{"formula": "orthorhombic ordered In0.5Al0.5P0.5As0.5", "sg": "Pmm2", "case": "-1.5% uniaxial strain along [001]", "xc": "DFT (LDA)", "E_strained − E_unstrained [meV atom⁻¹]": 1.016, "uniaxial stress (+ tensile, − compressive) [GPa]": -0.889}
{"formula": "tetragonal Bi3S3O2", "sg": "I4/mmm", "case": "-3% uniaxial strain along [100]", "xc": "r²SCAN+D3(BJ)-ATM", "E_strained − E_unstrained [meV atom⁻¹]": 6.067, "uniaxial stress (+ tensile, − compressive) [GPa]": -3.134}
{"formula": "tetragonal CdAgNaGeSe4", "sg": "I-4", "case": "-0.5% uniaxial strain along [100]", "xc": "DFT (r2SCAN)", "E_strained − E_unstrained [meV atom⁻¹]": 0.051, "uniaxial stress (+ tensile, − compressive) [GPa]": -0.118}
{"formula": "tetragonal ordered Sn0.125Ge0.25Si0.625", "sg": "P-42m", "case": "+2% uniaxial strain along [001], other dimensions held", "xc": "DFT (r2SCAN)", "E_strained − E_unstrained [meV atom⁻¹]": 3.760, "uniaxial stress (+ tensile, − compressive) [GPa]": 2.756}
{"formula": "orthorhombic ordered Mg0.25Cd0.25Zn0.5O", "sg": "Cmmm", "case": "+2.25% shear strain between [010] and [001]", "xc": "N12", "E_strained − E_unstrained [meV atom⁻¹]": 0.632, "shearing stress [GPa]": 1.018}
{"formula": "monoclinic Pb4SnSeTe4", "sg": "C2/m", "case": "+2% uniaxial strain along [001], other dimensions held", "xc": "DFT (r2SCAN)", "E_strained − E_unstrained [meV atom⁻¹]": 2.635, "uniaxial stress (+ tensile, − compressive) [GPa]": 1.262}
{"formula": "monoclinic FeV2NbTi2", "sg": "C2/m", "case": "-3% biaxial strain in the (100) plane", "xc": "PET-OMat-S (machine-learned potential)", "E_strained − E_unstrained [meV atom⁻¹]": 19.85, "mean in-plane stress (negative in compression) [GPa]": -7.222}
{"formula": "tetragonal ordered InAs0.8Sb0.2", "sg": "I-4", "case": "+1.2% shear strain between [001] and [110]", "xc": "PET-OMat-S (machine-learned potential)", "E_strained − E_unstrained [meV atom⁻¹]": 0.452, "shearing stress [GPa]": 0.386}
{"formula": "tetragonal Ni2CoFe", "sg": "P4/mmm", "case": "+2% biaxial strain in the (001) plane, other dimensions held", "xc": "MEAM (force field)", "E_strained − E_unstrained [meV atom⁻¹]": 11.88, "mean in-plane stress (negative in compression) [GPa]": 8.019}
{"formula": "tetragonal Ge5Si", "sg": "I-4m2", "case": "+1.6% biaxial strain in the (001) plane", "xc": "DFT (r2SCAN)", "E_strained − E_unstrained [meV atom⁻¹]": 4.607, "mean in-plane stress (negative in compression) [GPa]": 2.183}
{"formula": "tetragonal CdCuAgSiTe4", "sg": "I-4", "case": "+2% biaxial strain in the (110) plane, other dimensions held", "xc": "DFT-PBEsol", "E_strained − E_unstrained [meV atom⁻¹]": 8.114, "mean in-plane stress (negative in compression) [GPa]": 2.156}
{"formula": "tetragonal Ga3B4P7", "sg": "I-4m2", "case": "-3% biaxial strain in the (100) plane", "xc": "DFT-PBEsol", "E_strained − E_unstrained [meV atom⁻¹]": 25.01, "mean in-plane stress (negative in compression) [GPa]": -9.182}
{"formula": "B4 MgSe", "case": "-1.5% biaxial strain in the (10-10) plane", "xc": "PBEsol+D3(BJ)+SOC", "E_strained − E_unstrained [meV atom⁻¹]": 2.100, "mean in-plane stress (negative in compression) [GPa]": -0.858}
{"formula": "GeSi2", "sg": "P-3m1", "case": "+1% biaxial strain in the (0001) plane, other dimensions held", "xc": "WC", "E_strained − E_unstrained [meV atom⁻¹]": 2.767, "mean in-plane stress (negative in compression) [GPa]": 2.099}
{"formula": "orthorhombic Bi2Sr2O7", "sg": "Imma", "case": "+0.5% biaxial strain in the (010) plane", "xc": "DFT-PBEsol", "E_strained − E_unstrained [meV atom⁻¹]": 0.440, "mean in-plane stress (negative in compression) [GPa]": 0.927}
{"formula": "triclinic Hg2Cd4S4TeSe", "sg": "P1", "case": "+3% biaxial strain in the (001) plane", "xc": "MACE-MPA-0 (machine-learned potential)", "E_strained − E_unstrained [meV atom⁻¹]": 10.90, "mean in-plane stress (negative in compression) [GPa]": 2.023}
{"formula": "Ta8Al", "sg": "I4/mmm", "case": "+1% biaxial strain in the (001) plane, other dimensions held", "xc": "EAM (force field)", "E_strained − E_unstrained [meV atom⁻¹]": 4.047, "mean in-plane stress (negative in compression) [GPa]": 3.522}
{"formula": "MgZnTe2", "sg": "I-42d", "case": "+1% biaxial strain in the (110) plane, other dimensions held", "xc": "DFT-PBEsol", "E_strained − E_unstrained [meV atom⁻¹]": 1.810, "mean in-plane stress (negative in compression) [GPa]": 0.930}
{"formula": "Ru5Ni", "sg": "P-6m2", "case": "+3.6% uniaxial strain along [1-100], other dimensions held", "xc": "PET-OMat-S (machine-learned potential)", "E_strained − E_unstrained [meV atom⁻¹]": 24.23, "uniaxial stress (+ tensile, − compressive) [GPa]": 15.40}
{"formula": "Cs4TlCl5", "sg": "I4", "case": "+2.4% uniaxial strain along [100]", "xc": "DFT-PBEsol", "E_strained − E_unstrained [meV atom⁻¹]": 1.440, "uniaxial stress (+ tensile, − compressive) [GPa]": 0.487}
{"formula": "rhombohedral MgSe2", "sg": "R-3m", "case": "+3.6% biaxial strain in the (0001) plane, other dimensions held", "xc": "PET-OMat-S (machine-learned potential)", "E_strained − E_unstrained [meV atom⁻¹]": 17.85, "mean in-plane stress (negative in compression) [GPa]": 2.892}
{"formula": "trigonal SiC", "sg": "P3m1", "case": "-1.5% uniaxial strain along [11-20]", "xc": "AM05", "E_strained − E_unstrained [meV atom⁻¹]": 3.502, "uniaxial stress (+ tensile, − compressive) [GPa]": -7.243}
{"formula": "δ-GaSe", "sg": "P63mc", "case": "-2% uniaxial strain along [11-20]", "xc": "r²SCAN+D3(BJ)", "E_strained − E_unstrained [meV atom⁻¹]": 3.076, "uniaxial stress (+ tensile, − compressive) [GPa]": -2.044}
{"formula": "rhombohedral K3Rb3TeS2Se3", "sg": "R3", "case": "+0.75% uniaxial strain along [1-100]", "xc": "DFT-PBEsol", "E_strained − E_unstrained [meV atom⁻¹]": 0.134, "uniaxial stress (+ tensile, − compressive) [GPa]": 0.162}
{"formula": "orthorhombic ordered In0.25Ga0.5Al0.25As", "sg": "Amm2", "case": "-3% uniaxial strain along [100], other dimensions held", "xc": "DFT-PBEsol", "E_strained − E_unstrained [meV atom⁻¹]": 8.612, "uniaxial stress (+ tensile, − compressive) [GPa]": -3.928}
{"formula": "rock-salt SnTe", "sg": "Fm-3m", "case": "+2% biaxial strain in the (111) plane, other dimensions held", "xc": "PET-OMat-S (machine-learned potential)", "E_strained − E_unstrained [meV atom⁻¹]": 6.629, "mean in-plane stress (negative in compression) [GPa]": 1.490}
{"formula": "tetragonal Mo2AgLaO8", "sg": "I-4", "case": "+3% biaxial strain in the (001) plane", "xc": "r²SCAN+rVV10", "E_strained − E_unstrained [meV atom⁻¹]": 10.50, "mean in-plane stress (negative in compression) [GPa]": 3.852}
{"formula": "MgLaCu2", "sg": "Fm-3m", "case": "+3.6% biaxial strain in the (111) plane", "xc": "DFT (r2SCAN)", "remark": "doubtful", "E_strained − E_unstrained [meV atom⁻¹]": 8.182}
{"formula": "orthorhombic ordered MgSn0.5Ge0.5N2", "sg": "Pmn21", "case": "-1.5% uniaxial strain along [100], other dimensions held", "xc": "DFT-PBEsol", "E_strained − E_unstrained [meV atom⁻¹]": 2.516, "uniaxial stress (+ tensile, − compressive) [GPa]": -4.259}
{"formula": "SO3", "sg": "P21/c", "case": "+0.75% biaxial strain in the (001) plane", "xc": "SevenNet-l3i5+D3(BJ) (machine-learned potential)", "E_strained − E_unstrained [meV atom⁻¹]": 0.184, "mean in-plane stress (negative in compression) [GPa]": 0.282}
{"formula": "rhombohedral ordered Sc0.5Al0.5N", "sg": "R3m", "case": "+3% uniaxial strain along [0001]", "xc": "DFT-PBEsol", "E_strained − E_unstrained [meV atom⁻¹]": 9.678, "uniaxial stress (+ tensile, − compressive) [GPa]": 8.559}
{"formula": "rhombohedral ordered Ga0.5Al0.5N", "sg": "R3m", "case": "+1.2% biaxial strain in the (0001) plane", "xc": "DFT-PBEsol", "E_strained − E_unstrained [meV atom⁻¹]": 4.116, "mean in-plane stress (negative in compression) [GPa]": 5.342}